A Zr atom occupying an Al lattice site in AlAs was studied in DD-RSH-CAM, where its distance from the Zr atom to its nearest neighbour, As (charge +1) equals 2.56 Å and its displacement of the Zr atom from the lattice site (charge +1) equals 0.13 Å.